DFT results

According to GGA-PBE, Lu6RuTe2 (space group No. 189) has a density of 10.25 g/cm3, a formation energy with respect to competing phases of -11 meV atom⁻¹, a cohesive energy of the solid of 4.75 eV/atom and a total density of states (TDOS) at EF of 0.78 per eV per atom.